formula & symmetry & case & theory & remark & result \\
\hline
BF3 adsorbed on silanol-terminated α-cristobalite SiO2(101), 4.9 single (non-geminal) silanols per nm² & - & 0.61 intact molecules per nm² & r2SCAN+rVV10 & this method missed its lab check & adsorption energy (negative if bound) -0.71 eV \\
polar orthorhombic (Pca21) ZrO2 with Si on 6.25% of the cation sites, with the dopants filling adjacent cation planes in turn, normal to the polar phase's c axis & - & stress-free, Zr30Si2O64 cell, uniform polarization reversal with oxygen crossing the cation planes, through Pbcm & r2SCAN+rVV10 & - & mean anion displacement relative to the cations 0.761 Å; effective charge of an anion over its travel -2.03 e \\
o-phase Hf0.5Zr0.5O2(100) on an amorphous SiO2 layer & - & O atom (bonded to 1 H at 0.97 Å, 1 Zr at 2.13 Å and 1 Hf at 2.18 Å; bonded to the added H; 1.1 Å into the orthorhombic Hf0.5Zr0.5O2 from the interface) at interstitial H (charge +1; 0.4 Å into the orthorhombic Hf0.5Zr0.5O2 from the interface) in a stack & DFT-HSE06 & one small model of the interface; the alloy is an ordered stand-in & ground-state intrinsic atomic orbital charge q_IAO of O -0.79 e \\
rhombohedral LaAlO3 & R-3c & Cu on Al's site, in its lowest form at each charge & DFT-HSE06 & rough, as the host's stress is far from linear; not checked against measurements & algebraically smallest eigenvalue of Pij, the elastic dipole tensor, in the -2 charge state with EF at the valence-band edge (positive if the crystal expands) 17.2 eV; elastic dipole tensor, middle principal component, q = -2, EF at VBM, positive if the defect expands the lattice 19.7 eV; maximum eigenvalue of the elastic dipole tensor Pij for q = -2 and EF = E_VBM (positive = expansive) 19.7 eV \\
reaction of adsorbed SiI with adsorbed H to give adsorbed HI and adsorbed Si on the (100) surface of CoSi terminated by both Co and Si & - & - & rev-vdW-DF2 & not checked against measurements & ΔE_rxn (species adsorbed separately) 1.19 eV \\
ZrNiGa & P-62m & - & DFT-PBEsol & not checked against measurements; the phonons aren't converged; the lattice has imaginary phonons at 295 K in one or more functionals & ρλ along the a axis at constant λ 144 ×10⁻¹⁶ Ω m²; resistivity–mean free path product for transport along c, constant-λ approximation 9.14 ×10⁻¹⁶ Ω m²; direction-averaged ρ₀λ product (constant mean free path approximation) 24.3 ×10⁻¹⁶ Ω m² \\
R3m-phase InGaZnO4 doped on the In site at Si/(Si + In) = 11.1 at.% (1.4×10²¹ Si atoms/cm³) & - & crystalline, separate Ga and Zn layers, periodic dopants (q = 0), undoped r2SCAN cell, w/o SOC & DFT-r2SCAN & not checked against measurements & EF relative to the CB edge (undoped host, equal number of excess electrons, jellium countercharge) 1.344 eV \\
non-crystalline In–Ga–Zn oxide with [In]:[Ga]:[Zn] = 1:2:1 & - & O atom (bonded to 2 In and 1 Zn; 3.05 Å from the defect) at an O vacancy (charge +2; the missing O was bonded to 1 Ga and 3 Zn; nearest metals Zn at 2.2 Å, Zn at 2.4 Å, Ga at 2.7 Å, Zn at 2.9 Å and In at 3.5 Å) & HSE06 on r2SCAN geometries & such values missed their lab check; a learned potential made the glass & ¹⁷O C_Q 5.89 MHz \\
the reaction SiBr2Cl* → SiBr2* + Cl* on Si-terminated Mo3Si(110) & - & - & optB88-vdW//rev-vdW-DF2 & the same calculation in rev-vdW-DF2 missed its lab check & transition-state energy relative to the adsorbed reactant 0.42 eV \\
clean (111) surface of copper & - & surface Cu atom (bonded to 9 Cu, and to Si of the adsorbate; level with the adsorbate-free surface's top heavy atom; Cu-Cu 2.50 to 2.54 Å, Cu-adsorbate Si 2.78 Å) beside intact adsorbed SiCl2, at a coverage of 1.14/nm² & RPBE ΔSCF on r2SCAN+rVV10 geometries & its lab check passed, but had no case like this; at best metastable, as a reacted form is lower & BE(Cu 2p3/2) relative to the Fermi edge with single-line experimental calibration 932.59 eV; Cu 2p3/2 binding energy shift relative to the substrate peak -0.22 eV \\
the reaction Ti(CH3CH(CH3)O)4(NH3)* → Ti(CH3CH(CH3)OH)(CH3CH(CH3)O)3(NH2)* on N/Ti-terminated TiN(100) & - & - & harmonic transition-state theory on r2SCAN+rVV10//rev-vdW-DF2 & the same calculation in rev-vdW-DF2 missed its lab check on barriers; only an estimate, as no saddle converged & lg(k_fwd/s⁻¹) at 200 °C -0.8; lg(k_fwd/s⁻¹) at 300 °C 1.6; lg(k_fwd/s⁻¹) at 400 °C 3.4; log10(k_rev/s⁻¹) at 300 °C 7.0 \\
amorphous Ga2O3 (a-Ga2O3) & - & Ga atom (bonded to 5 O at 1.87 to 1.96 Å) (the higher in coupling of 2 such), defect-free, melt-quenched sample 3 & r2SCAN with semicore states & such values missed their lab check; a learned potential made the glass & ⁷¹Ga quadrupolar coupling constant C_Q 16.2 MHz \\
amorphous Si2N2O with 1.7 NH2, 3.4 OH and 3.4 NH per nm² & - & reaction O-H* + Si3H8 → O-SiH2(SiH3)* + SiH4, 1.18 nm² cell & rev-vdW-DF2//r2SCAN+rVV10 & not checked against measurements; its edge-sharing tetrahedra may be unusually reactive; one patch of a glass that a learned potential made; the slab has a lower form & energy change of reaction from isolated reactants to adsorbed products -1.08 eV; overall reaction energy, separated reactants to separated products -1.07 eV; by-product desorption energy 0.00 eV \\
non-crystalline In–Ga–Zn oxide with [In]:[Ga]:[Zn] = 3:1:1 & - & O atom (bonded to 4 In; 3.50 Å from the defect) at interstitial H (charge +1; as a hydroxyl; nearest metals In at 2.5 Å, Ga at 2.6 Å, In at 2.7 Å, In at 2.7 Å and In at 2.8 Å) & LAK on r2SCAN geometries & such values missed their lab check; a learned potential made the glass & ¹⁷O C_Q 2.29 MHz \\
the aqueous cleavage of the Si-N bond of SiF3-NH2 (a cluster model of silicon nitride) by HF2⁻ & - & 3 further explicit waters, etchant at 1 mol/L, an alternative to the lowest path found, associative path & r2SCAN-D4/SMD//B3LYP-D4 & this method missed its lab check; rough, as a constrained structure stands in for a saddle; ωB97M-V's Si-N barriers are far below those from measured etch rates & largest free energy barrier at 25 °C measured from the reactants or any preceding minimum 60.5 kJ/mol \\
w-aluminum nitride & - & vacancy–C complex (V_Al–C_N), charge -2, atom: N with 3 Al at 1.80 to 1.82 Å, 2.1 Å from the defect & DFT-r2SCAN & - & N Bader charge q (ground state) -2.27 e; Bader charge difference Δq of N (defective minus pristine crystal) 0.13 e \\
the gas-phase dissociative ionization e⁻ + CF2BrCF2Br → CF2BrCFBr + F⁺ + 2 e⁻ & - & parent molecule: 1,2-dibromotetrafluoroethane & r2SCAN-D4//ωB97X-D3(BJ) & - & thermochemical threshold Eth(0 K) 22.25 eV \\
interstitial hydrogen just below the iridium (111) surface & - & H coverage of 1.7 atoms/nm², most favorable site at most 2.15 Å beneath the surface & rev-vdW-DF2 & - & greatest distance moved by a host atom 0.35 Å; elastic strain energy stored in the host lattice 0.64 eV \\
interstitial Ru in amorphous SiBCN containing 8% H & - & q = +2, EF = Eg/2 above the VBM, average of the lowest-energy sites of all cells & DFT-r2SCAN & not checked against measurements; the glass is a bond-switching model; the guest binds to a flaw of the glass in some cells; the glass settled further in some cells & solution energy with bulk ruthenium as the reference state 2.40 eV; solution energy referenced to the isolated Ru atom -3.87 eV \\
gas-phase reaction Zr(NHtBu)(NMe2)3 → Zr(NH2)(NMe2)3 + Me2C=CH2 & - & - & ωB97M(2)//PBE0-D3(BJ) & not checked against measurements & HTS − H_reactants at 298 K, single step 282.5 kJ/mol \\
non-crystalline In–Ga–Zn oxide with [In]:[Ga]:[Zn] = 3:1:2 & - & O atom (bonded to 2 In, 1 Ga and 1 Zn; to 2 In and 1 Ga without the defect; 3.28 Å from the defect) at interstitial H (charge +1; as a hydroxyl; nearest metals Zn at 2.3 Å, Zn at 2.3 Å, In at 2.6 Å, In at 2.9 Å and In at 3.0 Å) & DFT-r2SCAN & not checked against measurements; a learned potential made the glass; without the cell's charged background, about 0.2 eV higher per unit of positive charge; with the core hole its sign may differ & initial-state chemical shift of the O 1s binding energy from its mean in the defect-free film 0.84 eV; O 1s BE shift (initial state only, same atom, defective minus pristine) 0.22 eV \\
Mn + Os system (two neutral atoms in free space) & - & state: lowest found, ratio: interaction energy / unscreened nuclear repulsion energy & scalar-relativistic r2SCAN & not checked against measurements & screening function at an interatomic distance of 0.3 Å 0.114; screening function at an interatomic distance of 0.35 Å 0.0886; screening function at an interatomic distance of 0.4 Å 0.0686; screening function at an interatomic distance of 0.45 Å 0.0539; screening function at an interatomic distance of 0.5 Å 0.0429; screening function at an interatomic distance of 0.6 Å 0.0279 \\
surface-bound AlH on aluminum-terminated Al3Ti(110) & - & - & rev-vdW-DF2 & - & nearest surface Ti distance from adsorbate Al 2.56 Å; shortest Al(adsorbate)–Al(surface) bond length 2.90 Å; d_Al–H of the adsorbed species 1.60 Å \\
one Ni atom on free-standing graphene with a divacancy whose 4 rim atoms are replaced by N and O in turn & - & - & RPBE on r2SCAN+rVV10 geometries & the same calculation in r2SCAN+rVV10 missed its lab check & E_sheet + E_free atom − E_sheet+atom at the most stable site 3.02 eV; energy of the lowest-energy site referenced to the adatom on the pristine sheet -2.26 eV \\